First-principles data

DFT (PBEsol) gives In substituting for Sn (8-fold site) in Ba5Sn3 [Fmmm] (1 in 12) a substitutional energy of 1.02 eV.
PBE+D3 predicts that Si(Ga) in InGa2As2Sb [Cm, monoclinic] (-1% biaxial strain in the (001) plane (indexed on the ordered cell), 1 in 10) (remark: doubtful: it includes the strain energy of another functional's geometry) has a substitutional energy of 0.95 eV.
PET-OMat-S (machine-learned potential) gives Zn substituting for Ga (next to 2 As and 2 P) in Ga2Al2As3P [Pm] (1 in 8) a substitutional energy of 0.35 eV.
SCAN gives Bi(Sn) in Mg2SnSe3 (magnesium tin selenide) [Immm, orthorhombic] (1/5 substitution) (remark: doubtful: it includes the strain energy of another functional's geometry) a substitutional energy of 1.44 eV.
DFT (PBE) gives Sc substituting for In in InGa3Al2N6 [P-4m2] (1 in 4) a substitutional energy of -3.53 eV.
DFT (LDA) predicts that O(N) (next to 4 Ge) in SnGe5N8 [R-3m, rhombohedral] (1/16 substitution) has a substitutional energy of -1.54 eV.
DFT (PBE) gives As(C) (site 3 of 5) in SnSi4C5 [R3m, rhombohedral] (1/20 substitution) (remark: doubtful) a substitutional energy of 2.40 eV.
DFT (r2SCAN) gives Al(Sn) in SnSi9 (tin silicide) [R3m, rhombohedral] (1/4 substitution) a substitutional energy of -0.29 eV.
DFT (PBEsol) predicts that N(O) (3-fold site) in SnSiO4 [Cmmm, orthorhombic] (1/16 substitution) has a substitutional energy of 4.52 eV.
revTPSS gives As(Sn) in NbSnS2 (niobium tin sulfide) [P63/mmc, hexagonal] (1/8 substitution) (remark: doubtful: it includes the strain energy of another functional's geometry) a substitutional energy of 0.73 eV.
PET-OMat-S (machine-learned potential) predicts that Ti(Hf) in C15 HfZn2 (1/8 substitution) has a substitutional energy of 0.03 eV.
DFT (r2SCAN) predicts that Zn substituting for Sn (12-fold site) in La3Co4Sn13 [Pm-3n] (1 in 26) has a substitutional energy of 0.10 eV.
MACE-MPA-0 (machine-learned potential) predicts that O(C) in dititanium carbide [C2/m, monoclinic] (1/12 substitution) has a substitutional energy of -3.07 eV.
PET-OMat-S (machine-learned potential) gives Ga(Zn) in Zn-Al compound Zn2Al5 [C2/m, monoclinic] (1/10 substitution) a substitutional energy of 0.09 eV.
DFT (PBEsol) gives Sb(C) in carbon [Fd-3m, cubic] (1/54 substitution) (remark: doubtful: it includes the strain energy of another functional's geometry) a substitutional energy of 15.70 eV.
PET-OMat-S (machine-learned potential) predicts that Sc substituting for Zr in HfZrC2 [P4/mmm] (1 in 8) has a substitutional energy of 1.02 eV.
DFT (r2SCAN) predicts that As substituting for Ge (next to 3 Si and 1 Sn) in SnSi5C4Ge2 [R3] (1 in 4) has a substitutional energy of -0.19 eV.
DFT (PBE) gives Cl(S) in tetragonal platinum monosulfide (biaxial ε∥ = -0.75% on (001), doping level 1/16) (remark: doubtful: it includes the strain energy of another functional's geometry) a substitutional energy of 1.60 eV.
MACE-MPA-0 (machine-learned potential) predicts that C(P) in B2NP [R3m, rhombohedral] (1/7 substitution) has a substitutional energy of 0.08 eV.
DFT (PBEsol) gives Br(Se) (next to 4 Zn) in CdZn3Se4 (cadmium zinc selenide) [Pmm2, orthorhombic] (+1.2% (100) biaxial strain ({110} of the parent cubic lattice), 1 out of 16 replaced) (remark: doubtful: it includes the strain energy of another functional's geometry) a substitutional energy of 0.77 eV.
PET-OMAD-S (machine-learned potential) predicts that Nb(Ta) in Ti-Ta-Al compound TiTaAl6 [Cmmm, orthorhombic] (1/4 substitution) has a substitutional energy of -0.38 eV.
DFT (r2SCAN) predicts that Sb(Sn) (next to 1 Ge and 3 Si) in Sn2Ge5Si [P3m1, trigonal] (1/8 substitution) (remark: doubtful: it includes the strain energy of another functional's geometry) has a substitutional energy of 0.40 eV.
DFT (PBEsol) predicts that Sb substituting for Ge (site 5 of 7) in SiGe7 [P3m1] (1 in 28) (remark: doubtful) has a substitutional energy of 0.64 eV.
MACE-MPA-0 (machine-learned potential) predicts that Sb(S) (site 4 of 5) in a sheet of Nb2W2MoS10 (niobium tungsten molybdenum sulfide) (1/20 substitution) has a substitutional energy of 2.01 eV.